Simulation summary

According to LAK, Fe2Co3Pt3 (space group P-4m2) (on the lattice of Fe2Co3Ni3) has a density of states within about 0.2 eV of the Fermi level of 0.445 states/eV per atom, a spin polarisation near the Fermi level of -49.59 % and a largest spin moment on one atom of 3.079 μB.

At the TPSS level, BaPd2PAs (space group P4/mmm) (+1% biaxial strain in the (001) plane) (remark: doubtful) shows a density of states within about 0.2 eV of the Fermi level of 0.372 states/eV per atom.

According to LDA, vulcanite copper monotelluride (space group No. 59) has a density of states within about 0.2 eV of the Fermi level of 0.355 states/eV per atom, a mean Fermi velocity of 7.241 10⁵ m/s, a shear modulus (Hill average) of 14.21 GPa, a Young's modulus (Hill average) of 36.60 GPa and a Poisson's ratio (Hill average) of 0.288.

According to LDA, lithium cuprate (space group No. 15) (-0.5% uniaxial strain along [100]) (remark: doubtful) has a density of states within about 0.2 eV of the Fermi level of 0.575 states/eV per atom and a uniaxial stress, positive in tension of -0.729 GPa.

According to r2SCAN+rVV10, H2CoO2 (space group P-3m1) (+0.8% biaxial strain in the (0001) plane) (remark: doubtful: the average over energy may be far from the value at the Fermi level itself, and can even change the other way) has a density of states within about 0.2 eV of the Fermi level of 1.041 states/eV per atom.

At the PBEsol level, PtCrTi$_2$ (space group No. 225) (remark: doubtful) shows a density of states within about 0.2 eV of the Fermi level of 0.314 states/eV per atom.

According to r2SCAN, NiPd$_2$PtSi$_4$ (space group No. 6) (-0.75% biaxial strain in the (001) plane) has a density of states within about 0.2 eV of the Fermi level of 0.285 states/eV per atom.

According to TPSS, Pt3PdGeSi3 (space group Pm) (-1% biaxial strain in the (100) plane) has a density of states within about 0.2 eV of the Fermi level of 0.247 states/eV per atom.